Calculated properties

| Formula | Symmetry | Case | Theory | Remark | Result | observed |
|---|---|---|---|---|---|---|
| MgBaAsH | P4/nmm | - | LDA | without LO-TO splitting | highest optical phonon frequency at Γ 829 cm^-1 | - |
| Sn2Zn2Eu (100) | P4/nmm | thickness t = 6.8 Å | r2SCAN | - | work function Φ 4.1 eV | - |
| CuFe2Zr3 | - | (110) surface slab, ~9 Å thick, outermost Cu replaced by Ag | HSE06 | - | DOS within ~0.2 eV of EF 0.564 states/eV per atom | - |
| TiMnSb | P4/nmm | - | GAM | - | elastic constant C33 168.3 GPa; elastic constant C44 15.85 GPa; polycrystalline Poisson's ratio ν (Hill average) 0.294; vL (polycrystal) 4.488 km s⁻¹; aggregate shear-wave velocity VS 2.422 km s⁻¹; Debye temperature (elastic) 313.1 K | - |
| NiAs-type SnPt | - | - | HSE06 | - | theoretical bandgap 0.0 eV | band gap = 0 eV (B8_1, a metal, no gap) |
| PbSn4S5 | I4 | neutral S-on-Sn antisite, 30-atom cell, from the pure elements | TM | doubtful: it includes the strain energy of another functional's geometry | formation enthalpy 0.8 eV | - |
| GaCaI3 (110) | C2/m | thickness t = 12.9 Å | LDA | doubtful: it includes the strain energy of another functional's geometry | surface energy σ 0.2 J/m2 | - |
| zirconium tungstate | P-3m1 | - | r2SCAN+D3(BJ) | - | ΔHf -2.6 eV per atom | - |
| Y2GeCl2 | P-3m1 | nanosheet, 2 monolayers | r2SCAN+D3(BJ) | - | ionization energy 4.4 eV | - |
| V3Ti7Si6 | P-62m | point defect Mo_V, sublattice concentration 1/6 | PBEsol | - | DOS within ~0.4 eV of EF 0.857 states/eV per atom; spin polarisation in the vicinity of the Fermi level 3.14 %; highest spin moment of any atom 0.418 μ_B | - |
| AlY2CaO | P4/mmm | - | HISS | - | DOS within ~0.4 eV of EF 0.370 states/eV per atom; arithmetic mean of the Voigt and Reuss shear moduli 59.70 GPa; Hill-averaged Young's modulus 143.4 GPa; elastic constant C11 158.6 GPa; elastic constant C12 53.20 GPa; elastic constant C13 39.51 GPa | - |
| Sc6NiZn5 | Cmmm | (010) surface, 20.8 Å film | HISS | - | DOS within ~0.2 eV of EF 0.507 states/eV per atom | - |